Calculated properties

At the r2SCAN meta-GGA level, Si3GeO8 (Cmmm) shows a lattice parameter a of 5.968 Å, a b of 6.021 Å and a unit-cell edge length c of 5.454 Å. According to DFT (PBEsol), a (010) thin film of ordered Ta0.25Nb0.75Ru (about 12 Å thick (on the ordered crystal's own axes), with V for the outermost Nb) has a mean nearest-neighbour distance of 2.556 Å, a separation of the outermost nuclei along the surface normal of 10.66 Å and a distance from a substituted site to the nearest host atom in the film of 2.427 Å. According to DFT (PBEsol), MAX-phase Ti2GaC has a DOS near EF (about ±0.4 eV) of 0.378 states/eV per atom. At the DFT (PBEsol) level, full-Heusler MnNi2Sb shows a calculated energy gap of 0.00 eV.